Compound, Symmetry, Method, Undoped Seebeck coefficient (300 K) [μV/K]
BiSrS2F, #129, HSE06 + SOC, -281